GaAlPSb (Pmm2, No. 25), (010) biaxial strain, ε = +2%; DFT-r2SCAN; maximum distance from Al to its first-shell neighbors 2.655 Å; perpendicular strain ε_⊥ along the (010) normal -0.987 %
In2Al2N3As (Pm, No. 6), (001) biaxial strain, ε = -3%; DFT-r2SCAN; maximum distance from Al to its first-shell neighbors 1.984 Å; perpendicular strain ε_⊥ along the (001) normal 2.495 %
Al4NP3 (Amm2), at 12 GPa; DFT-r2SCAN; maximum distance from Al to its first-shell neighbors 2.222 Å; volume strain ε_V -9.254 %
aluminum phosphate (AlPO4) (P2_1, No. 4), (001) biaxial strain, ε = -1.2%; DFT-HSE06; maximum distance from Al to its first-shell neighbors 1.737 Å; perpendicular strain ε_⊥ along the (001) normal 0.391 %
ScGa2AlN4 (Pmm2, No. 25), +2% uniaxial strain parallel to [100]; DFT-r2SCAN; maximum distance from Al to its first-shell neighbors 1.937 Å; ⟨ε_⊥⟩ -0.562 %
Al6PAs5 (C222, No. 21), (001) biaxial strain, ε = +0.75%; DFT-r2SCAN; maximum distance from Al to its first-shell neighbors 2.464 Å; perpendicular strain ε_⊥ along the (001) normal -0.723 %
Ru2PtAl3 (Cmmm, No. 65), under an applied pressure of 4.5 GPa; DFT-r2SCAN; maximum distance from Al to its first-shell neighbors 3.042 Å; volume strain ε_V -1.943 %
AlB2PAs2 (Imm2, No. 44), -2% uniaxial strain parallel to [010]; DFT-PBEsol; maximum distance from Al to its first-shell neighbors 2.424 Å; ⟨ε_⊥⟩ 0.409 %
AlGa2NAs2 (Imm2); DFT-r2SCAN; maximum distance from Al to its first-shell neighbors 2.018 Å
ScGaAl2N4 (Cmmm, No. 65), +0.75% uniaxial strain parallel to [100]; DFT-HSE06; maximum distance from Al to its first-shell neighbors 2.117 Å; ⟨ε_⊥⟩ -0.158 %
Al2NP (Pmc21); DFT-r2SCAN; maximum distance from Al to its first-shell neighbors 1.980 Å
Hf2ZrGa3Al6 (Fmmm), at 6 GPa; DFT-r2SCAN; maximum distance from Al to its first-shell neighbors 2.938 Å; volume strain ε_V -4.678 %
ZrGa2-type TiAl2, (100) biaxial strain, ε = -1%; DFT-r2SCAN; maximum distance from Al to its first-shell neighbors 2.855 Å; perpendicular strain ε_⊥ along the (100) normal 0.631 %
Al5Sb3As2 (Cm, No. 8), (001) biaxial strain, ε = +2.25%; DFT-HSE06; maximum distance from Al to its first-shell neighbors 2.696 Å; perpendicular strain ε_⊥ along the (001) normal -1.714 %
Al2PAs (Pmc2_1, No. 26), under an applied pressure of 6 GPa; DFT-r2SCAN; maximum distance from Al to its first-shell neighbors 2.407 Å; volume strain ε_V -6.119 %
Sc3Hf2AlRh6 (Immm, No. 71), (010) biaxial strain, ε = -3.6%; DFT-r2SCAN; maximum distance from Al to its first-shell neighbors 2.767 Å; perpendicular strain ε_⊥ along the (010) normal 6.501 %
InAl3N4 (Amm2, No. 38), -1.6% uniaxial strain parallel to [100]; DFT-r2SCAN; maximum distance from Al to its first-shell neighbors 1.978 Å; ⟨ε_⊥⟩ 0.395 %
Cr2FeAl (Pmmm), +2.4% biaxial strain in the (001) plane; DFT-PBEsol (remark: doubtful); maximum distance from Al to its first-shell neighbors 2.964 Å; perpendicular strain ε_⊥ along the (001) normal -1.644 %
Al3P2As (Imm2, No. 44), under an applied pressure of 2 GPa; DFT-r2SCAN; maximum distance from Al to its first-shell neighbors 2.433 Å; volume strain ε_V -2.196 %
GaAl2NP2 (Imm2, No. 44), under an applied pressure of 6 GPa; DFT-r2SCAN; maximum distance from Al to its first-shell neighbors 1.861 Å; volume strain ε_V -4.801 %
Sc4AlGa3 (Cm, No. 8), under an applied pressure of 20 GPa; DFT-r2SCAN; maximum distance from Al to its first-shell neighbors 2.828 Å; volume strain ε_V -16.63 %
Pd4InGaAl4 (C2/m), at 3 GPa; DFT-r2SCAN; maximum distance from Al to its first-shell neighbors 3.115 Å; volume strain ε_V -2.109 %
Ag2Al2Se3Te (C2, No. 5), (001) biaxial strain, ε = -2%; DFT-r2SCAN; maximum distance from Al to its first-shell neighbors 2.605 Å; perpendicular strain ε_⊥ along the (001) normal 2.234 %
KHg2AlS4 (I222, No. 23); DFT-r2SCAN; maximum distance from Al to its first-shell neighbors 2.271 Å
Ca2Mg2Au4AlGa (C222, No. 21), (010) biaxial strain, ε = -3%; DFT-r2SCAN; maximum distance from Al to its first-shell neighbors 2.873 Å; perpendicular strain ε_⊥ along the (010) normal 3.115 %
Y6AlGaSe4 (C2/m), +1.5% biaxial strain in the (001) plane; DFT-r2SCAN; maximum distance from Al to its first-shell neighbors 2.979 Å; perpendicular strain ε_⊥ along the (001) normal -1.404 %
Al4P3As (Amm2), -4.5% biaxial strain in the (010) plane; DFT-r2SCAN; maximum distance from Al to its first-shell neighbors 2.410 Å; perpendicular strain ε_⊥ along the (010) normal 3.224 %
θ-alumina (C2/m, No. 12), +2.4% uniaxial strain parallel to [100]; DFT-r2SCAN; maximum distance from Al to its first-shell neighbors 1.992 Å; ⟨ε_⊥⟩ -0.643 %
GaAlB2N4 (Amm2), -0.8% biaxial strain in the (001) plane; DFT-r2SCAN; maximum distance from Al to its first-shell neighbors 1.845 Å; perpendicular strain ε_⊥ along the (001) normal 0.526 %
AlBNP (Pmc2_1, No. 26), (100) biaxial strain, ε = -1.5%; DFT-r2SCAN; maximum distance from Al to its first-shell neighbors 1.902 Å; perpendicular strain ε_⊥ along the (100) normal 0.892 %
Hg2InAlI4 (P1, No. 1), (001) biaxial strain, ε = +1.5%; DFT-PBEsol; maximum distance from Al to its first-shell neighbors 2.587 Å; perpendicular strain ε_⊥ along the (001) normal -0.680 %
In2AlGaSe6 (P1, No. 1), under an applied pressure of 4 GPa; DFT-r2SCAN; maximum distance from Al to its first-shell neighbors 2.420 Å; volume strain ε_V -10.15 %